rev-vdW-DF2 predicts that Mo(C2H5)Cp2Cl adsorbed on Mo(110) (remark: some starts fell apart, so it may be short-lived) has a net atoms-in-molecules (AIM) charge of the adsorbate of -2.59 e, an adsorbate-induced work function change, one adsorbate per 1.75 nm² of -1.08 eV and a maximum harmonic vibrational wavenumber of the adsorbate of 3091 cm^-1. rev-vdW-DF2 gives CH3CC on CN-precovered Ru(0001) (2.0 CN/nm²) (simulation cell of 1.02 nm² in the surface plane) a net atoms-in-molecules (AIM) charge of the adsorbate of -0.66 e, a work function change upon adsorption, ΔΦ of -0.42 eV and a maximum harmonic vibrational wavenumber of the adsorbate of 3014 cm^-1. r2SCAN+rVV10 gives benzaldehyde adsorbed on dried amorphous SiO2, with strained, exposed Si and 1.4 free OH per nm² (molecularly adsorbed at 0.69 per nm²) (remark: one small patch, and a learned potential made the glass; the surface is metastable, as it has a lower form; at best metastable, as a reacted form is lower in r2SCAN+rVV10) a net QTAIM charge of the adsorbate of 0.03 e and a vacuum level shift upon adsorption of -0.90 eV. rev-vdW-DF2 gives H2 adsorbed on Al-terminated θ-CuAl2(001) precovered with 2.7 (Cp) per nm² (simulation cell of 1.83 nm² in the surface plane) a net atoms-in-molecules (AIM) charge of the adsorbate of -0.01 e, a work function change upon adsorption, ΔΦ of -0.01 eV and a maximum harmonic vibrational wavenumber of the adsorbate of 4254 cm^-1. r2SCAN+rVV10 predicts that pyrrole adsorbed on bare cubic TaN(100), distorted (molecularly adsorbed at 0.65 per nm²) (remark: the thin slab distorts; the surface is metastable, as it has a lower form) has a net QTAIM charge of the adsorbate of -0.94 e and an adsorption-induced work function change of -0.26 eV. r2SCAN+rVV10 predicts that OH adsorbed on bare CoSi2(111), ending in a Si-Co-Si trilayer (coverage 0.91 per nm², intact) has a net QTAIM charge of the adsorbate of -0.77 e, an adsorption-induced work function change of -0.30 eV and a magnitude of the net Hirshfeld spin moment on the adsorbate of 0.00 μ_B. rev-vdW-DF2 gives Cp adsorbed on Si-terminated C54-TiSi2(111) precovered with 8.8 Si per nm² (1.36 nm² cell) a net atoms-in-molecules (AIM) charge of the adsorbate of -1.68 e, a work function change upon adsorption, ΔΦ of -0.44 eV and a maximum harmonic vibrational wavenumber of the adsorbate of 3106 cm^-1. r2SCAN+rVV10 gives SnCl4 adsorbed at the bare (0001) face of α-Al2O3 (molecularly adsorbed at 0.73 per nm²) (remark: partly dissociated, with a bond stretched by over 18%; at best metastable, as a reacted form is lower in r2SCAN+rVV10) a net QTAIM charge of the adsorbate of -0.29 e and a vacuum level shift upon adsorption of 1.10 eV.